Benchmark for La3Ga (Pm-3m)

### Superconducting temperature
| source | value | notes |
|---|---|---|
| anisotropic Eliashberg theory in r²SCAN | 16.1 K | calculated |
| anisotropic Eliashberg theory in PBEsol | 11.7 K | calculated |
| r2SCAN | 16 K | calculated |
| isotropic Eliashberg theory in r²SCAN | 16.1 K | calculated |
| r²SCAN, by McMillan's formula | 11 K | calculated |
| isotropic Eliashberg theory in PBEsol | 11.6 K | calculated |
| r²SCAN, by Allen and Dynes formula | 16 K | calculated |
| lab | 5.84 K | Cu3Au type |

### Band gap
| source | value | notes |
|---|---|---|
| PBEsol | 0.00 eV | calculated |
| r2SCAN | 0.00 eV | calculated |
| LDA (VWN) | 0.00 eV | calculated |
| PW91 | 0.00 eV | calculated |
| r²SCANh | 0.00 eV | calculated |
| PBE | 0.00 eV | calculated |
| r²SCAN+rVV10 | 0.00 eV | calculated |
| lab | 0 eV | Cu3Au type, a metal, no gap |